Computed values

Task: estimate the r2SCAN+rVV10 result for a Pca2_1 HfO2(111) ferroelectric capacitor with Rh(111) electrodes under short-circuit boundary conditions (6 cation planes thick, fcc Rh strained to fit the film, abrupt single-domain model, polarization counted from cubic fluorite, planes counted from the interface that the polarization points away from) (remark: not checked against measurements).
Answer: polar cation–anion off-centring along the film normal in cation layer 1 0.14 Å, polar cation–anion off-centring along the film normal in cation layer 2 0.18 Å, polar cation–anion off-centring along the film normal in cation layer 3 0.17 Å, polar cation–anion off-centring along the film normal in cation layer 4 0.17 Å, polar cation–anion off-centring along the film normal in cation layer 5 0.17 Å and polar cation–anion off-centring along the film normal in cation layer 6 0.23 Å